DFT results

Q: What does r2SCAN on r2SCAN+rVV10 geometries give for an N atom (bonded to 2 C and Hf; one of 2 alike) of intact adsorbed Hf(NEtMe)4 on bare Al(111) (coverage 0.69 per nm²) (remark: the hole is probably overscreened in this small cell)?
A: The QTAIM charge of N in the presence of the core hole, including the hole's charge is -1.19 e and the increase in the adsorbate's Bader electron population with the core hole (an overestimate of the charge transfer) is 0.65.

Task: estimate the r2SCAN meta-GGA result for a vacant O site near the interface of orthorhombic-phase HfO2(100) on amorphous SiO2 (0.6 Å into the amorphous SiO2 from interface 1, total charge 0, reaction: among the atoms of the O vacancy + H2, a step that breaks Hf-H, Hf-H and Si-H and forms Hf-H, Hf-H and Si-H) (remark: one path at one site in one model; a more direct path may be much lower; only H's modes are counted; not checked against measurements).
Answer: ZPE correction to the forward barrier (H) -0.048 eV, ΔZPE of the forward barrier for D -0.034 eV, ΔE_ZPE,rev (H) -0.048 eV, ΔE_ZPE,rev (D) -0.034 eV, reaction-energy shift from zero-point motion for ¹H 0.000 eV and zero-point vibrational energy (ZPVE) correction to the energy of reaction, deuterium case 0.000 eV

Task: estimate the r2SCAN meta-GGA result for arsenic on the nitrogen site in aluminum nitride (net magnetization 2 μB (q = +2), 1 μB (q = +1)) (remark: the spin is unsure).
Answer: mass-weighted atomic displacement between the relaxed +2 and +1 charge states 1.51 amu^½ Å and largest atomic displacement between the +2 and +1 charge states 0.14 Å

Q: What does r2SCAN+rVV10 give for the band of the O-H stretch of hydrogen-bonded OH bonded to Hf and two La (one mode per cell) at the reacting site after the step O-HfCl3* + H2O → O-HfCl2(OH)* + HCl (earlier: HfCl4 binds at O-H and loses Cl as HCl) on hydroxylated hexagonal La2O3(0001), with 10.0 OH per nm² (1.2 nm² cell) (remark: such values missed their lab check in r2SCAN+rVV10; one of several forms of this termination; the product may have lower forms; rough for a hydrogen-bonded group)?
A: The fundamental frequency in the Morse oscillator model is 3358 cm⁻¹.

Task: estimate the HISS result for interstitial O near the interface of a-SiO2 on a-InGaZnO4 (interface model 2) (4.0 Å into the amorphous InGaZnO4 from interface 2, bonded to 2 In + 1 Zn at charge +1, bonded to 2 In + 1 Zn at charge -2, Fermi level at the VBM of amorphous InGaZnO4, against O2 molecules) (remark: one site in one model; the defect moves or rebonds away from this site; not converged with the cell's size; not checked against measurements).
Answer: defect formation energy in charge state -2 5.26 eV

Q: What does r2SCAN meta-GGA give for a lanthanum–carbon defect pair (La_Hf–C_O) in monoclinic hafnium oxide [P21/c, monoclinic] (charge +3, at a 3-fold site of O, C1 symmetry, local vibrational mode: the 3rd highest of 3) (remark: its lab check passed, but had no case like this; may lie within the host's longitudinal optical band)?
A: The change in harmonic wavenumber when the defect's carbon-12 atom is replaced by carbon-13 is -4.5 cm⁻¹.

Task: estimate the HSE06 on r2SCAN geometries result for an O atom (bonded to 1 In and 3 Zn at 1.96 to 2.12 Å) (the higher in coupling of 2 such) in amorphous ternary oxide containing indium and zinc in a mole ratio of 2 to 1 (sample 7, generated by quenching, no defect introduced) (remark: such values missed their lab check; a learned potential made the glass; the sign means little, as η is near 1).
Answer: C_Q (e²qQ/h) of ¹⁷O 2.56 MHz

Task: estimate the rev-vdW-DF2 result for the reaction Rh(acac)(CO)2* → Rh(acac)(CO)* + CO* on Rh(211) precovered with 1.7 acac per nm² (1.78 nm² cell, acac: acetylacetonate) (remark: this method missed its lab check on clean surfaces' barriers).
Answer: forward activation barrier from the adsorbed reactant 0.58 eV